crystal; case; method; remark; result
bare RuAl(110) surface; Mg atom (bonded to 2 C, and to 2 Ru and 2 Al of the surface) of intact adsorbed MgCp2, at a coverage of 1.00/nm²; RPBE ΔSCF on r2SCAN+rVV10 geometries; "not checked against measurements; partly dissociated, with a bond stretched by over 18%; at best metastable, as a reacted form is lower"; core-level Mg 2p3/2 binding-energy shift (relative to Mg bonded to 10 C in gaseous MgCp2, after adding the adsorbate-free surface's work function) -2.08 eV
bare MgO(100) surface; "surface Mg atom (bonded to 4 O, and to O of the adsorbate; level with the adsorbate-free surface's top heavy atom; one of 3 alike) beside intact adsorbed Mo(CO)6, at a coverage of 0.71/nm²"; PBEsol ΔSCF on r2SCAN+rVV10 geometries; "its lab check passed, but had no case like this; a bond of the surface opens"; core-level Mg 2p3/2 binding-energy shift (relative to the substrate's own line) 0.94 eV